{"compound": "Pd14InSb", "space_group": "P4/mmm, #123", "system": "neutral indium-on-palladium antisite defect (InPd) (site 4 of 5), 32-atom cell, from the pure elements", "method": "optPBE-vdW", "remark": "doubtful: it includes the strain energy of another functional's geometry", "E_form [eV]": -1.53}
{"compound": "ordered Ba2.5Ca0.5Mg2", "space_group": "P4/mmm, #123", "system": "(101) surface, 12.6 Å film", "method": "BEEF-vdW", "work function φ [eV]": 2.82}
{"compound": "HfW2TiO8", "space_group": "Imm2, #44", "system": "neutral hafnium-on-tungsten antisite defect (HfW) (site 1 of 2), 36-atom cell, from the pure elements", "method": "TM", "remark": "doubtful: it includes the strain energy of another functional's geometry", "E_form [eV]": -5.45}
{"compound": "Cd3Hg3Zn2Se8", "space_group": "Cmm2, #35", "method": "r²SCAN", "lattice parameter a [Å]": 8.530, "b-axis length [Å]": 8.534, "c [Å]": 12.06}
{"compound": "YAgSe2", "space_group": "P3m1, #156", "measured": "YAgSe2 (orthorhombic, AgErSe2 type, P212121): density 5.79 g/cm³ (X-ray density)", "method": "HSE", "lattice parameter a [Å]": 4.189, "c [Å]": 6.974, "calculated density [g/cc]": 5.558, "mean nearest-neighbor separation [Å]": 2.687, "mean bond length at the Ag site for 4-fold coordination [Å]": 2.703}
{"compound": "Ge4N4SO", "space_group": "Cm, #8", "method": "HSE", "ΔH_mix relative to Ge2N2O (Cmc21) and Ge2N2S (Cmc21) [meV/atom]": 6.211}
{"compound": "RuNi", "space_group": "P3m1, #156", "system": "(11-20) surface, 7.9 Å film", "method": "PET-OMat-S (machine-learned potential)", "surface energy per unit area [J m⁻²]": 2.55}
{"compound": "matlockite-type BaFCl", "system": "neutral interstitial barium (Ba_i), 24-atom cell", "method": "r²SCAN", "net μ_spin per cell [μB]": 2, "largest local magnetic moment (spin contribution) [μB]": 0.205}
{"compound": "WMoAl2", "space_group": "P4mm", "system": "neutral Mo vacancy, 32-atom cell", "method": "MS0", "DOS near E_F (about ±0.4 eV) [states/eV per atom]": 0.479}
{"compound": "Cd3HgS3Se", "space_group": "Cm", "system": "(010) surface, 4.2 Å film", "method": "LDA", "IP [eV]": 6.04}
{"compound": "ordered K1.25Li0.75O", "space_group": "P-43m, #215", "method": "PBEsol+D3(BJ)", "remark": "doubtful: it includes the strain energy of another functional's geometry", "ΔH_mix relative to Li2O (Fm-3m) and K2O (Fm-3m) [meV/atom]": 328.1}
{"compound": "VCo4Ni", "space_group": "C2/m, #12", "method": "GGA-PBEsol", "remark": "doubtful", "DOS near E_F (about ±0.4 eV) [states/eV per atom]": 1.206, "degree of spin polarisation around E_F [%]": -38.52, "largest local magnetic moment (spin contribution) [μB]": 1.276, "ΔH_mix relative to VNi5 (C2/m) and VCo5 (C2/m) [meV/atom]": 12.20}
{"compound": "CaH2PbO2Br2", "space_group": "Cm", "system": "I substituting for Br (site 2 of 2), 1 in 8", "method": "DD-PBE0", "calculated largest gap near E_F [eV]": 4.708, "calculated occupied-unoccupied gap [eV]": 4.708}
{"compound": "ZnAl2SiN4", "space_group": "I-42m", "method": "r²SCAN", "calculated electronic band gap [eV]": 3.82}
{"compound": "ordered Sn0.5Ge0.5", "space_group": "P6_3/mmc, #194", "method": "HSE", "remark": "doubtful: it includes the strain energy of another functional's geometry", "ΔH_f [eV atom⁻¹]": 0.04}
{"compound": "La2Ni4GeP3", "space_group": "Cmm2, #35", "system": "arsenic on the phosphorus site (AsP) (site 3 of 3), 1 in 9", "method": "r²SCAN", "substitutional energy [eV]": 0.33}
{"compound": "SrZn2In", "space_group": "R3m, #160", "system": "(11-20) surface, 6.6 Å film", "method": "vdW-DF3-opt1", "remark": "doubtful", "DOS near E_F (about ±0.2 eV) [states/eV per atom]": 0.542}
{"compound": "YAuIn", "space_group": "P-62m, #189", "system": "(10-10) surface, 13.2 Å film", "method": "GGA-PBEsol", "DOS near E_F (about ±0.2 eV) [states/eV per atom]": 0.667}
{"compound": "Zr2Ta4C5Si", "space_group": "Pm, #6", "method": "GGA-PBEsol", "DOS near E_F (about ±0.4 eV) [states/eV per atom]": 0.306}
{"compound": "SrO3", "space_group": "Aea2, #41", "system": "(100) surface, 14.7 Å film", "method": "HSE", "calculated electronic band gap [eV]": 4.35}
{"compound": "Ba3Sr3Sn2PbGe3", "space_group": "C2, #5", "method": "HSE", "remark": "doubtful: it includes the strain energy of another functional's geometry", "ΔH_mix relative to BaSrSnGe (Amm2) and BaSrPbGe (Amm2) [meV/atom]": 0.264}
{"compound": "ordered Hf2Se0.5S0.5", "space_group": "P-6m2, #187", "system": "neutral selenium-on-sulfur antisite defect (SeS), 24-atom cell, from the pure elements", "method": "r²SCAN", "E_form [eV]": 0.83}
{"compound": "Ga2AlPSb2", "space_group": "I-4m2, #119", "system": "neutral gallium-on-antimony antisite defect (GaSb), 30-atom cell, from the pure elements", "method": "r2SCAN+D3(BJ)-ATM", "remark": "doubtful: it includes the strain energy of another functional's geometry", "E_form [eV]": 1.83}
{"compound": "NpPd2Ge2", "space_group": "I4/mmm", "system": "(100) surface, 4.1 Å film", "method": "GGA-PBEsol", "calculated electronic band gap [eV]": 0.00}